Computed values

crystal & symmetry & case & method & remark & result \\
\hline
FeBr$_2$ & - & free-standing 2D crystal, bilayer, parallel stacking, Br over Br & PBE & - & work function 5.10 eV \\
SnPbSeS & #123 & - & PBE & - & theoretical band gap 0.00 eV \\
ordered Zn$_{0.5}$Cd$_{0.5}$Te & #115 & - & PET-OMat-S (machine-learned potential) & - & formation energy -0.46 eV/atom \\
ordered In$_{0.5}$Ga$_{0.5}$S & - & free-standing 2D crystal, double layer, interlayer rotation 180°, S at the In top site & HSE06@PBE & - & theoretical band gap 2.19 eV \\
C & - & free-standing 2D crystal & rev-vdW-DF2 & - & lattice constant a 2.468 Å; mean distance to the nearest neighbour 1.425 Å; height between the outermost atoms 0.000 Å \\
CdCl$_2$ & - & free-standing 2D crystal, bilayer, parallel stacking, Cl over Cl & HSE06 & - & electron affinity 3.71 eV \\
CsSnP & #186 & - & LDA & doubtful: it includes the strain energy of another functional's geometry & formation energy -0.37 eV/atom \\
SnS$_2$ & - & free-standing 2D crystal, untwisted bilayer, S over a subsurface S site of the other layer & LDA & - & theoretical band gap 1.33 eV \\
TiVCo4Sn2 & P4/mmm & 1 + 1 superlattice & PET-OMat-S (machine-learned potential) & - & bulk modulus 166 GPa \\
ZrS$_2$ & - & free-standing 2D crystal & r2SCAN+rVV10 & - & electron affinity 5.31 eV \\
ZnMnSe$_2$ & #156 & - & PET-OMat-S (machine-learned potential) & - & volume 24.9 Å³/atom \\
ordered Zr$_{0.5}$Ti$_{0.5}$Br & - & free-standing 2D crystal & LDA & doubtful & work function 4.42 eV \\
GaSe & - & free-standing 2D crystal, parallel bilayer, Se-on-Ga stacking & r2SCAN & - & theoretical band gap 1.99 eV \\
Pd$_4$BiAs$_2$PBr$_4$ & #1 & 1:1 superlattice & PBE & - & density of states within about 0.4 eV of the Fermi level 0.369 states/eV per atom \\
GaS & - & free-standing 2D crystal, parallel bilayer, S-on-Ga stacking & HSE06@PBE & - & ionization potential 6.43 eV \\
TiMoSe4 & P-6m2 & - & r2SCAN & - & density of states within about 0.4 eV of the Fermi level 0.280 states/eV per atom \\
SnSb2Se2Te2 & - & sheet & HSE06@PBE & - & theoretical smallest direct gap 0.508 eV \\
PtSeTe & - & free-standing 2D crystal, double layer, interlayer rotation 180°, Te at the Se top site & PBE & - & theoretical band gap 0.46 eV \\
SiSSe & - & free-standing 2D crystal, double layer, interlayer rotation 180°, Se at the Si top site & LDA & doubtful & ionization potential 6.03 eV \\
Cu2CoSn & Cmcm & - & LDA & - & volume 12.8 Å³/atom \\
ZrSeTe & - & sheet, two layers, turned 180°, Te over a hollow & PBE+D3(BJ) & doubtful: the gap is so narrow that the bands may be crossed or inverted & theoretical smallest direct gap 0.434 eV \\
Co$_4$AgAuZn$_2$ & #10 & 1:1 superlattice & PET-OMat-S (machine-learned potential) & - & bulk modulus 137 GPa \\
GaTe & - & free-standing 2D crystal, bilayer, parallel stacking, Te over Te & PBE+D3(BJ) & - & ionization potential 5.04 eV \\
AsSbSe$_2$Te & - & free-standing 2D crystal, double layer, interlayer rotation 180°, Se at the As top site & HSE03 & doubtful: the k-points may have missed a band edge, or a crossing of bands & electron affinity 4.75 eV \\